DFT results

r2SCAN+U gives KMn4PCl6 in F-43m a V/N of 30 Å^3/atom. r2SCAN+rVV10 predicts that Mg2OsH4 in Cmcm has a V/N of 10 Å^3/atom.